{"compound": "Y2PtTe", "space_group": "R-3m", "system": "(11-20) surface plane, film thickness 4.1 Å", "method": "HSE06 hybrid DFT", "calculated smallest direct gap [eV]": 0.397}
{"compound": "CsSnSbBr6", "space_group": "P312", "system": "(11-20) surface plane, film thickness 7.4 Å", "method": "N12-SX", "calculated smallest direct gap [eV]": 3.714}
{"compound": "FrTlCl3", "space_group": "Fm-3m", "method": "GGA-PBEsol", "calculated smallest direct gap [eV]": 1.393}
{"compound": "RbAgS3", "space_group": "C2/c", "system": "(001) surface plane, film thickness 3.5 Å", "method": "HSE06 hybrid DFT", "calculated smallest direct gap [eV]": 3.131}
{"compound": "Be2SeTe", "space_group": "I-42d", "system": "(110) surface, 5.7 Å film", "method": "WC", "calculated smallest direct gap [eV]": 3.449}
{"compound": "BaMg2Bi2", "space_group": "I4/mmm", "method": "AM05", "calculated smallest direct gap [eV]": 0.341}
{"compound": "CdInSbS", "space_group": "R3m", "system": "(11-20) surface plane, film thickness 4.4 Å", "method": "GGA-PBEsol", "calculated smallest direct gap [eV]": 1.891}
{"compound": "CsKCd2P2", "space_group": "P-3m1", "system": "(11-20) surface plane, film thickness 4.4 Å", "method": "r2SCAN meta-GGA", "calculated smallest direct gap [eV]": 1.487}